Simulation summary

Formula, System, Functional, Remark, Result
"Mo(110), with half a layer of O in threefold hollows (2×1)", "surface Mo atom (bonded to 2 O and 10 Mo, and to I of the adsorbate; 1.0 Å below the adsorbate-free surface's top heavy atom; one of 2 alike) beside reacted SiH2I2 (split into SiH2 (on O) and 2 × I (on Mo)), coverage 0.89 per nm²", PBEsol ΔSCF on r²SCAN+rVV10 geometries, "its lab check passed, but had no case like this; other products may be lower", Mo 3d5/2 XPS peak position on a Fermi-referenced binding-energy scale calibrated with one measured line 228.20 eV; Mo 3d5/2 chemical shift referenced to the substrate's own Mo 3d5/2 line 0.31 eV
clean (101) face of TiO2 in the anatase structure, "Mo atom (bonded to 2 O and 2 Cl, and to O of the surface) of intact adsorbed MoO2Cl2, adsorbed at a surface density of 0.86 × 10¹⁴ per cm²", r²SCAN ΔSCF on r²SCAN+rVV10 geometries, "its lab check passed, but had no case like this; partly dissociated, with a bond stretched by over 18%; its calibration, in a metal, may not carry over; less sure, as electrons probably drifted into a level that the hole pulls down; functionals disagree widely; less sure for a transition metal in a compound", "Mo 3d5/2 core-level binding energy (CLBE, from the surface's pre-adsorption vacuum level, aligned to one measured peak) 238.00 eV"